DFT results

Q: What does DFT (r2SCAN) give for V4SnC2As (P-6m2, No. 187)?
A: The net magnetic moment is 0.13 μB/atom.

Q: What does r²SCAN+rVV10 give for C16H30N2NiO10 (P-1)?
A: The net magnetic moment is 0.03 μB/atom.

Task: estimate the r²SCAN+U result for SrCu2F6 (C2/m).
Answer: net magnetic moment 0.00 μB/atom

Task: estimate the DFT (r2SCAN) result for K2TlNpF8 (I-4m2, No. 119).
Answer: net magnetic moment 0.17 μB/atom

Task: estimate the DFT (r2SCAN) result for Co4Rh3Ir2 (C2/m, No. 12).
Answer: net magnetic moment 0.00 μB/atom

Q: What does DFT (r2SCAN) give for LiCe3S4 (Pm-3m, No. 221)?
A: The net magnetic moment is 0.00 μB/atom.

Task: estimate the DFT (r2SCAN) result for Yb5Co4Ge10 (P4/mbm).
Answer: net magnetic moment 0.00 μB/atom

Task: estimate the r²SCAN+U+rVV10 result for RbTl2TiBr6 (P-1, No. 2).
Answer: net magnetic moment 0.10 μB/atom

Q: What does r²SCAN+U give for BiFe(BO3)2 (R-3)?
A: The net magnetic moment is 0.00 μB/atom.

Q: What does DFT (r2SCAN) give for Sc6Ni2Ge (Immm, No. 71)?
A: The net magnetic moment is 0.00 μB/atom.

Q: What does DFT (r2SCAN) give for Li2CrOsO6 (P21/c)?
A: The net magnetic moment is 0.00 μB/atom.

Q: What does DFT (r2SCAN) give for Pt2MnIn (I4/mmm, No. 139)?
A: The net magnetic moment is 1.10 μB/atom.

Task: estimate the DFT (r2SCAN) result for Li3Mg2PdO6 (C2/m, No. 12).
Answer: net magnetic moment 0.08 μB/atom

Task: estimate the DFT (r2SCAN) result for ordered CoGa0.5Al0.5 (Fm-3m, No. 225).
Answer: net magnetic moment 0.00 μB/atom

Q: What does r²SCAN+U give for CuMg2WO6 (P1)?
A: The net magnetic moment is 0.00 μB/atom.

Task: estimate the DFT (r2SCAN) result for HfMn2Co9 (R-3m, No. 166).
Answer: net magnetic moment 1.86 μB/atom

Q: What does r²SCAN+U+rVV10 give for LiV3Cl8 (R-3m, No. 166)?
A: The net magnetic moment is 0.67 μB/atom.

Task: estimate the DFT (r2SCAN) result for Lu2Cu2O5 (Pna2_1, No. 33).
Answer: net magnetic moment 0.00 μB/atom

Task: estimate the r²SCAN+U result for Cs2Pu3O6 (C2/m, No. 12).
Answer: net magnetic moment 1.27 μB/atom

Q: What does DFT (r2SCAN) give for RbZn2F6 (P-31m, No. 162)?
A: The net magnetic moment is 0.11 μB/atom.

Q: What does DFT (r2SCAN) give for Ba6PtIn2O (Fm-3m, No. 225)?
A: The net magnetic moment is 0.18 μB/atom.

Task: estimate the DFT (r2SCAN) result for MgMnCu4Al2 (I4_1/amd, No. 141).
Answer: net magnetic moment 0.00 μB/atom

Q: What does r²SCAN+U give for Cs3In2PuBr9 (C2/m, No. 12)?
A: The net magnetic moment is 0.00 μB/atom.

Task: estimate the r²SCAN+U result for Cs3MnF7 (P4/mbm, No. 127).
Answer: net magnetic moment 0.27 μB/atom

Q: What does r²SCAN+U give for CrHfVO6 (P4_2nm, No. 102)?
A: The net magnetic moment is 0.33 μB/atom.

Q: What does DFT (r2SCAN) give for Ti9GaAl2 (P4/mmm, No. 123)?
A: The net magnetic moment is 0.00 μB/atom.

Q: What does DFT (r2SCAN) give for Ba4InSi (P-1, No. 2)?
A: The net magnetic moment is 0.00 μB/atom.

Task: estimate the DFT (r2SCAN) result for TaMn4Rh (F-43m, No. 216).
Answer: net magnetic moment 0.00 μB/atom

Q: What does r²SCAN+U+rVV10 give for TlFe2AuBr8 (P-1, No. 2)?
A: The net magnetic moment is 0.00 μB/atom.

Q: What does r²SCAN+U+rVV10 give for Li3Tl3CrBr8 (C2/m)?
A: The net magnetic moment is 0.27 μB/atom.

Task: estimate the DFT (r2SCAN) result for Y3FeAl3Ge2 (P-62m, No. 189).
Answer: net magnetic moment 0.00 μB/atom

Task: estimate the DFT (r2SCAN) result for Pb2Cu3B4O11 (P2/c, No. 13).
Answer: net magnetic moment 0.00 μB/atom